When SrRuB (001) (#129) (sites: 1) is calculated with RPA, on RPBE's structures, the H adsorption energy (RPA) is -0.48 eV. When V3SiC (130) (#63) (sites: 1) is calculated with RPA, on RPBE's structures, the H adsorption energy (RPA) is -0.81 eV. We ran RPA, on RPBE's structures on ErRhSn (0001) (#189) (sites: 1) and found that its H adsorption energy (RPA) is -0.61 eV, its CO adsorption energy (RPA) is -1.95 eV and its RPA adsorption energy of H relative to that of CO is 1.33 eV. We ran RPA, on RPBE's structures on Ni2AlGe3 (110) (#20) and found that its H adsorption energy (RPA) is -0.34 eV, its CO adsorption energy (RPA) is -1.03 eV and its RPA adsorption energy of H relative to that of CO is 0.69 eV. When HfTiN2 (110) (#123) (sites: 1) is calculated with RPA, on RPBE's structures, the H adsorption energy (RPA) is -0.33 eV. When YNiAg (130) (#63) (sites: 1) is calculated with RPA, on RPBE's structures, the H adsorption energy (RPA) is -0.67 eV. We ran RPA, on RPBE's structures on LaPd2Ge (100) (#62) and found that its H adsorption energy (RPA) is -0.21 eV. When Li2Pd3Pb3 (10-10) (#193) is calculated with RPA, on RPBE's structures, the H adsorption energy (RPA) is -0.28 eV, the CO adsorption energy (RPA) is -0.48 eV and the RPA adsorption energy of H relative to that of CO is 0.20 eV. We ran the study of adsorption in the RPA (on RPBE's orbitals and r²SCAN's structures) on NaPd3O4 (100) (#223) (sites: 1) and found that its H adsorption energy (RPA) is -2.17 eV. We ran RPA, on RPBE's structures on the (001) surface of TiW7 (P4/mmm) (sites: 1) and found that its H adsorption energy (RPA) is -0.97 eV, its OH adsorption energy (RPA) is -1.83 eV and its RPA adsorption energy of H relative to that of OH is 0.86 eV. We ran RPA, on RPBE's structures on the (110) surface of zinc-blende GeSi (F-43m) (sites: 1) and found that its H adsorption energy (RPA) is -0.58 eV. We ran RPA, on RPBE's structures on Ca5CePd6 (010) (#65) and found that its H adsorption energy (RPA) is -0.18 eV, its CO adsorption energy (RPA) is -0.93 eV and its RPA adsorption energy of H relative to that of CO is 0.75 eV. We ran RPA, on RPBE's structures on δ-Ni2Al3 (0001) (sites: 1) and found that its H adsorption energy (RPA) is -0.18 eV.